## Cs2Cu2SnSe2S2 (C2/c)
r²SCAN+rVV10 results
ρ: 4.53 g/cm3
decomposition energy (negative if stable): 27 meV/atom
cohesive energy: 3.57 eV per atom

## trigonal Hf4Y2BaSe12 (P-31m, No. 162)
r²SCAN+rVV10 results
elastic shear modulus: 20 GPa
modulus of elasticity in tension: 51 GPa

## orthorhombic CoReB (Pnma, No. 62)
r2SCAN meta-GGA results
formation energy: -0.2 eV per atom

## LaSc2S4 (Cmcm), (023) surface
r2SCAN meta-GGA results
workfunction: 3.9 eV

## tetragonal PrNaO2 (I4_1/amd, No. 141)
r²SCAN+rVV10 results
conduction-band density of states effective mass: 0.42 m₀
m*_DOS,h: 9.94 m₀
minimum energy separation to the next conduction band for states near the CBM: 0.32 eV
minimum directional electron effective mass: 0.33 m₀
heaviest principal electron mass: 0.47 m₀
energy of the lowest opposite-spin conduction state above the conduction band minimum: 0.00 eV

## hexagonal Pd3Y7 (P6_3mc, No. 186), (10-11) slab
r2SCAN meta-GGA results
surface energy: 1.1 J/m^2

## Cu2S3 (P3m1)
r2SCAN meta-GGA results
ρ: 4.34 g/cm3
decomposition energy (negative if stable): 45 meV/atom
cohesive energy: 3.52 eV per atom
Fermi-level density of states: 0.59 per eV per atom

## tetragonal SnLa (I4_1/amd, No. 141)
r2SCAN meta-GGA results
ρ: 6.61 g/cm3
decomposition energy (negative if stable): 18 meV/atom
cohesive energy: 4.50 eV per atom
Fermi-level density of states: 0.90 per eV per atom

## orthorhombic ScC (Pnma, No. 62), (111) slab
r2SCAN meta-GGA results
workfunction: 3.0 eV

## orthorhombic Re3RuNi2O11F (Amm2, No. 38)
r2SCAN meta-GGA results
formation energy: -1.6 eV per atom

## ZrIrAl5 (P4/mmm)
r2SCAN meta-GGA results
ρ: 5.84 g/cm3
decomposition energy (negative if stable): 20 meV/atom
cohesive energy: 5.09 eV per atom
Fermi-level density of states: 0.31 per eV per atom

## orthorhombic NiMnSi
r2SCAN meta-GGA results
ρ: 6.55 g/cm3
decomposition energy (negative if stable): -70 meV/atom
cohesive energy: 4.71 eV per atom
Fermi-level density of states: 0.24 per eV per atom